KOs2O6 [Fd-3m] was studied in r2SCANh, where its Os spin moment equals 0.88 μB.

Within MS2, β-pyrochlore CsOs2O6 is found to have an Os spin moment of 0.00 μB.